{"formula": "KTlGe", "sg": "P-6m2, #187", "xc": "r2SCAN", "enthalpy of formation [eV atom⁻¹]": -0.08}
{"formula": "NaSrTlCl6", "sg": "P312, #149", "xc": "MACE-MPA-0 (machine-learned potential)", "enthalpy of formation [eV atom⁻¹]": -1.64}
{"formula": "ScInN2", "sg": "R3m", "xc": "PBEsol", "enthalpy of formation [eV atom⁻¹]": -0.88}
{"formula": "LaRu2Si2B", "sg": "P4/mmm, #123", "xc": "r2SCAN", "enthalpy of formation [eV atom⁻¹]": -0.70}